Simulation summary

According to r2SCAN, the 9 non-hydroxyl O atoms (those within 4 Å of the defect) at interstitial H (charge -1; as a hydroxyl; nearest metals Zn at 2.4 Å, In at 2.5 Å, Zn at 2.6 Å, In at 2.8 Å and In at 3.1 Å) in a-In-Zn-O (cation ratio In:Zn = 2:1) (remark: not checked against measurements; a learned potential made the glass; metals trap two of the electrons, and in HSE06 such forms are almost never as stable as charge +1; includes a lasting rearrangement of the glass; without the cell's charged background, about 0.2 eV higher per unit of positive charge) has an average initial-state O 1s BE shift vs. the same atoms in the defect-free cell of -0.09 eV. According to RPBE-D3//r²SCAN+rVV10, CF2 adsorbed on bare amorphous Al2O3 (coverage 0.90 per nm², intact) (remark: not checked against measurements; one small patch, and a learned potential made the glass; at best metastable, as a reacted form is lower in r2SCAN+rVV10) has an E_ads (negative for stable adsorption) of -1.35 eV.